Calculated properties

formula  symmetry  case  functional  remark  result
SiCl3CH3/Ru(0001) adsorption system  -  -  optB88-vdW//rev-vdW-DF2  the same calculation in rev-vdW-DF2 missed its lab check  adsorption energy (negative values indicate binding) -0.72 eV; E_form using CH4, SiH4, HCl and H2 gases as references -3.18 eV
sapphire (aluminum oxide)  -  Cr atom occupying an Al lattice site (Cr_Al), charge 0, spin 3/2, about C3 symmetry, nucleus: O with 3 Al at 1.84 to 1.96 Å and 1 Cr at 1.94 Å, 1.94 Å from the atom with the most spin, mean of 3 alike  r2SCAN on HSE06 geometries  -  quadrupolar coupling constant χ of oxygen-17 2.34 MHz; local spin population from Voronoi analysis 0.040 electrons
OH-terminated amorphous SiO2 (4.1 OH nm⁻²)  -  O atom (in a molecule with no bond to the surface; bonded to C; accepting 2 H bonds from O) of intact adsorbed hexafluoroacetylacetone (enol), surface coverage 0.69 nm⁻²  r2SCAN on r2SCAN+rVV10 geometries  one small patch, and a learned potential made the glass; the surface is metastable, as it has a lower form  O Bader charge (ground state) -1.16 e; QTAIM charge of O in the presence of the core hole, including the hole's charge -0.70 e; ΔN_Bader of the adsorbate (core-hole state minus ground state, overestimates charge transfer) 0.06
InGaZnO4  P2/m  Hf on In's site next to Li on Zn's site, with its cations ordered, in its lowest form at each charge  DD-r2SCAN  not checked against measurements  relaxation volume of the defect with charge +1, electron chemical potential at the VBM -0.6 Å^3; relaxation volume ΔV_rel of the +1 charge state, Fermi energy at the conduction band edge 3.1 Å^3
F diffusing through the bulk of bcc Mo  -  -  DFT (r2SCAN)  this method missed its lab check  diffusion activation energy Q, including any defect formation 0.57 eV
BCl3 adsorbed on clean Si(100)-(2×2), primitive cell, buckled dimers  -  adsorbed as the whole molecule, 0.85 per square nanometre  r2SCAN+rVV10  this method missed its lab check; at best metastable, as a reacted form is lower in r2SCAN+rVV10  E_ads (negative for stable adsorption) -1.10 eV
3C-silicon carbide  -  W atom occupying a C lattice site (W_C), charge state +4, W relaxed off-center, resembling an interstitial–vacancy pair, free-carrier scattering neglected  HSE06 (partly with r2SCAN force constants) + T-matrix and Boltzmann transport  the same calculation in r2SCAN missed its lab check on dopants that give free carriers; the defect's scattering is probably a little low; may not be converged in the phonon mesh  defect concentration for a 10% reduction in lattice thermal conductivity at 300 K 8.5e+17 per cm³; defect concentration for a 50% reduction in lattice thermal conductivity at 300 K 1.3e+19 per cm³
GaN(0001) with adsorbed H  -  reaction SiH4(g) + H* → SiH3* + H2(g) (exchange with a surface group; the molecule's Si atom gives one of its own H atoms to the leaving group, and takes the surface's) at a surface Ga atom, 0.75 ML H coverage, 1.05 nm² surface cell  r2SCAN+rVV10  the saddle covers only part of the step  ΔE_ZPE of the intrinsic activation barrier (adsorbed state → TS) -0.07 eV; ΔZPE of the transition state relative to the separated reactants -0.03 eV